According to r2SCAN+rVV10, the etch step (*O)SiCl3 + Cl2(g) → *OCl + SiCl4(g) (Cl2 breaking the last Si-O back bond; once the site has reacted with 2 HCl) on α-cristobalite SiO<sub>2</sub>(101) slab terminated by 4.9 single Si–OH groups per nm² of surface (computational cell spanning 1.63 nm² in the surface plane) has a highest occupied level of the slab (before the step, relative to vacuum) of -8.18 eV, a lowest unoccupied level of the slab (before the step, relative to vacuum) of -1.56 eV, a highest occupied level of the slab (after the step, with any gaseous product gone, relative to vacuum) of -7.70 eV and a lowest unoccupied level of the slab (after the step, with any gaseous product gone, relative to vacuum) of -3.62 eV.